Computed values

Calculations on the reaction Te-O + NH3 → Te-NH2 + H-O of one molecule with one Te-O bond in TeO2 glass (at one 1.84 Å bond picked for a low transition state, with the attacked Te bonded to 4 O, and the leaving O to 1 Te) with r2SCAN+rVV10 (remark: this method missed its lab check on reaction energies; a learned potential made the glass; the attacked bond doesn't fully break) yield a free energy of reaction (each gas at 1 bar, 25 °C) of 1.00 eV, a free energy of reaction (each gas at 1 bar, 400 °C) of 1.64 eV and a free energy of reaction (each gas at 1 bar, 900 °C) of 2.44 eV.